Calculated properties

dielectric-dependent range-separated hybrid r2SCAN predicts that As_Mo in free-standing monolayer 2H-MoS2 (remark: such values missed their lab check) has a transition level above valence band (-1/-2) of 2.92 eV, a transition level below conduction band (-1/-2) of -0.17 eV and a transition level relative to the vacuum level (-1/-2) of -3.74 eV.

HISS predicts that a H interstitial adjacent to a Zn dopant on an Al site in 2H-AlN (net spin 1 μB at charge -1 and 0 μB at charge -2) (remark: one charge is never the lowest (negative U); the pair isn't bound at some charges; this method missed its lab check) has a transition level above valence band (-1/-2) of 3.27 eV and a transition level below conduction band (-1/-2) of 3.35 eV.

r2SCAN gives an O-site vacancy adjacent to a F dopant on an O site in α-quartz SiO2 (net spin 1 μB at charge 0 and 0 μB at charge -1, in a metastable form at charge -1) (remark: this method missed its lab check) a transition level above valence band (0/-1) of 5.37 eV and a transition level below conduction band (0/-1) of 1.23 eV.

r2SCAN predicts that an Y dopant on a Ge site adjacent to a F dopant on an O site in quartz-type GeO2 (in its lowest form at each charge) (remark: not checked against measurements) has a transition level above valence band (0/-2) of 4.14 eV, a pressure coefficient of the transition level's height above the valence band (0/-2) of 17 meV/GPa and a pressure coefficient of the transition level's depth below the conduction band (0/-2) of 25 meV/GPa.